With Boltzmann equation in r2SCAN+U, we obtain for Cr2GeSeO8 (Cmmm, orthorhombic) (remark: without scattering by spins) a ratio of the best direction's lattice thermal conductivity to the worst's at 300 K by the Boltzmann equation in r2SCAN+U of 1.90, a lattice thermal conductivity in its worst direction at 300 K by the Boltzmann equation in r2SCAN+U of 22.60 W/(m K) and a mean lattice thermal conductivity in r2SCAN+U at 300 K of 33.5 W/(m K).
With DFT (r2SCAN), we obtain for the (001) face of Pt2Bi3Sb (P21, monoclinic) a surface energy of 0.65 J/m2.
With AMSET without the carriers' screening of phonons (r2SCAN's bands fitted to HSE06's, with spin-orbit coupling), we obtain for CaIn2P2 (P63/mmc, hexagonal) a mobility of electrons at 600 K by AMSET of 69 cm²/(V s), a peak power factor with electrons at 600 K by AMSET of 42.6 μW/(cm K²), a Seebeck coefficient with 10¹⁹ electrons per cm³ at 600 K by AMSET of -354 μV/K, a peak figure of merit with electrons at 600 K for an assumed lattice of 0.84, a mobility of electrons at 600 K by AMSET along the second-best axis of 65 cm²/(V s) and a rate at which polar phonons scatter electrons in the pure crystal at 600 K of 70.0 per ps.
Calculations on MgZr3Zn4 (I4/mmm, tetragonal) with DFT (r2SCAN) yield a formation energy of -0.29 eV/atom.
With DFT (r2SCAN), we obtain for the (110) face of W3Ge4 (I4/mmm, tetragonal) a work function of 4.39 eV.
Calculations on Ca2MoO4 (Pbca) with r2SCAN+U yield a bulk modulus of 142 GPa.
With derived from AMSET without the carriers' screening of phonons (r2SCAN's bands fitted to HSE06's, with spin-orbit coupling), and from the phonons' Boltzmann equation (r2SCAN+rVV10), we obtain for CuZn2GaTe4 (I-42m) a peak figure of merit with holes at 900 K for the lattice scaled from 300 K of 0.496.
Calculations on iron distannide (FeSn2) (P6222, hexagonal) with DFT (r2SCAN) yield a net magnetic moment of 0.75 μB/atom.
With r2SCAN+rVV10, we obtain for ErAgTe2 (P-421m, tetragonal) a lattice thermal conductivity in its best direction at 300 K by the Boltzmann equation in r2SCAN of 1.26 W/(m K).
With hybrid DFT (HSE06), we obtain for monoclinic hafnium fluoride a calculated least direct gap of 7.90 eV.
With DFT (r2SCAN), we obtain for KTlPb (Imma, orthorhombic) a bulk modulus of 23 GPa.
With G0W0@r2SCAN, we obtain for V3C (C2221) (start: r²SCAN) a lifetime of electrons at 2 eV by G0W0 of 5.6 fs, an inelastic mean free path of electrons at 2 eV by G0W0 of 0.8 nm, a lifetime of holes at 2 eV by G0W0 of 4.2 fs, an inelastic mean free path of holes at 2 eV by G0W0 of 0.6 nm and an inelastic mean free path of electrons at 5 eV by G0W0 of 0.2 nm.